Computed values

We ran HSE06 on Sn on La's site in hexagonal La2O3 in P-3m1 (charge 0, spin 1/2, about C3v symmetry, nucleus: La with 7 O at 2.40 to 2.74 Å, 5.63 Å from the atom with the most spin, mean of 3 alike) (remark: this charge is never the stable one; the isotropic part lacks core polarization) and found that its isotropic part of the ¹³⁹La hyperfine tensor is 13.8 MHz and its ¹³⁹La dipolar hyperfine term A_dip (A∥ = A_iso + 2A_dip) is 1.47 MHz.